Simulation summary

crystal & symmetry & system & functional & remark & result \\
\hline
HfTi2Ta3N6 & Pmm2 & - & DFT (PBE) & - & first-shell Ti bond distance (max.) 2.265 Å \\
TiMoSe4 & Pmma & - & PBE+D3(BJ) & - & first-shell Ti bond distance (max.) 2.586 Å \\
HfTi3O8 & P2/m & under biaxial strain of -2.4% in the (001) plane & DFT (PBE) & - & first-shell Ti bond distance (max.) 1.996 Å; ε⊥ (normal to the (001) plane) 2.868 % \\
TiGeSi2N4O2 & P1 & uniaxial strain ε = -1% along [010] & DFT (PBEsol) & - & first-shell Ti bond distance (max.) 1.921 Å; average strain perpendicular to the loading direction 0.221 % \\
Ti3Cr2N5 & C2/m & +0.8% biaxial strain in the (010) plane & DFT (PBEsol) & - & first-shell Ti bond distance (max.) 2.155 Å; ε⊥ (normal to the (010) plane) -0.377 % \\
Pb2HfTiO6 & Pmm2 & +1% uniaxial strain along [010] & DFT (PBEsol) & - & first-shell Ti bond distance (max.) 2.030 Å; average strain perpendicular to the loading direction -0.317 % \\
Zr2TiN3 & P2_1/m & under biaxial strain of -2% in the (010) plane & DFT (PBEsol) & - & first-shell Ti bond distance (max.) 2.179 Å; ε⊥ (normal to the (010) plane) 1.410 % \\
bronze-phase titanium(IV) oxide & - & under biaxial strain of +3% in the (001) plane & DFT (PBEsol) & - & first-shell Ti bond distance (max.) 2.157 Å; ε⊥ (normal to the (001) plane) -2.071 % \\
WTiO4 & P21/c & -2% uniaxial strain along [100] & DFT (PBE) & - & first-shell Ti bond distance (max.) 2.035 Å; average strain perpendicular to the loading direction 0.802 % \\
Ba2SnTiO6 & Amm2 & under biaxial strain of +1% in the (001) plane & DFT (PBEsol) & - & first-shell Ti bond distance (max.) 1.969 Å; ε⊥ (normal to the (001) plane) -0.596 % \\
TiNb2N3 & C2/m & under biaxial strain of -2.4% in the (001) plane & DFT (PBE) & - & first-shell Ti bond distance (max.) 2.121 Å; ε⊥ (normal to the (001) plane) 2.486 % \\
NbTi3O8 & Immm & under biaxial strain of -1.5% in the (001) plane & DFT (PBEsol) & - & first-shell Ti bond distance (max.) 1.993 Å; ε⊥ (normal to the (001) plane) 0.641 % \\
ZrTiO4 (zirconium titanate) & Pmn2_1 & under biaxial strain of +0.8% in the (010) plane & DFT (PBEsol) & - & first-shell Ti bond distance (max.) 2.010 Å; ε⊥ (normal to the (010) plane) -0.900 % \\
Ba2SrTi3O9 & Cmmm & - & DFT (PBE) & - & first-shell Ti bond distance (max.) 2.018 Å \\
Ti3VSi8 & C222 & +2% biaxial strain in the (001) plane & DFT (PBEsol) & - & first-shell Ti bond distance (max.) 2.808 Å; ε⊥ (normal to the (001) plane) -0.665 % \\
TiOCl (titanium(III) oxide chloride) & Pmmn & under biaxial strain of -1.5% in the (001) plane & r2SCAN+D3(BJ) & - & first-shell Ti bond distance (max.) 2.072 Å; ε⊥ (normal to the (001) plane) 1.723 % \\
Ti7IrSi8 & Pm & under biaxial strain of -1% in the (001) plane & DFT (PBEsol) & - & first-shell Ti bond distance (max.) 2.730 Å; ε⊥ (normal to the (001) plane) 1.095 % \\
WTi3Si4 & Pmm2 & uniaxial strain ε = -3% along [001] & DFT (PBE) & - & first-shell Ti bond distance (max.) 3.058 Å; average strain perpendicular to the loading direction 1.062 % \\
HfTiO4 & Pc & -1% biaxial strain in the (010) plane & DFT (PBEsol) & - & first-shell Ti bond distance (max.) 2.161 Å; ε⊥ (normal to the (010) plane) 1.027 % \\
TiReS2Se2 & Pm & under biaxial strain of -2% in the (001) plane & PBE+D3(BJ) & - & first-shell Ti bond distance (max.) 2.555 Å; ε⊥ (normal to the (001) plane) 1.346 % \\
SrPbTi2O6 & I4mm & uniaxial strain ε = -0.75% along [001] & DFT (PBEsol) & doubtful & first-shell Ti bond distance (max.) 2.135 Å \\
Hf2ZrTiO8 & Pm & uniaxial strain ε = +1.6% along [010] & DFT (PBEsol) & - & first-shell Ti bond distance (max.) 2.322 Å; average strain perpendicular to the loading direction -0.384 % \\
Pb3HfZrTiO9 & P3m1 & +2% biaxial (0001) strain at constant perpendicular cell length & DFT (r2SCAN) & doubtful & first-shell Ti bond distance (max.) 2.129 Å \\
TiZrTe4 & P2/m & -2.4% uniaxial strain along [010] & rev-vdW-DF2 & - & first-shell Ti bond distance (max.) 2.813 Å; average strain perpendicular to the loading direction 0.557 % \\
HfZr2TiSi4 & Pmm2 & pressure: 4 GPa & DFT (LDA) & - & first-shell Ti bond distance (max.) 3.270 Å; volumetric strain -2.918 % \\
Ti2Si2N4SO & Cm & under biaxial strain of -0.5% in the (001) plane & DFT (PBE) & - & first-shell Ti bond distance (max.) 2.259 Å; ε⊥ (normal to the (001) plane) 0.105 % \\
HfTiN & Cmmm & +2.4% uniaxial strain along [001] & DFT (PBEsol) & - & first-shell Ti bond distance (max.) 2.109 Å; average strain perpendicular to the loading direction -0.509 % \\
Ba2TiPbO6 & Amm2 & under biaxial strain of -0.75% in the (001) plane & DFT (r2SCAN) & - & first-shell Ti bond distance (max.) 1.920 Å; ε⊥ (normal to the (001) plane) 0.533 % \\
HfTaTi2Si4 & Pmm2 & at 9 GPa & DFT (PBE) & - & first-shell Ti bond distance (max.) 2.842 Å; volumetric strain -6.381 % \\
TiPdSi2 & Pmn2_1 & - & DFT (PBE) & - & first-shell Ti bond distance (max.) 3.354 Å \\
Ti3MoAl8 & Amm2 & uniaxial strain ε = +0.75% along [100] & DFT (r2SCAN) & - & first-shell Ti bond distance (max.) 3.055 Å; average strain perpendicular to the loading direction -0.204 % \\
Ti3GeO8 & Cm & under biaxial strain of +3% in the (100) plane & DFT (PBEsol) & - & first-shell Ti bond distance (max.) 1.997 Å; ε⊥ (normal to the (100) plane) -3.594 % \\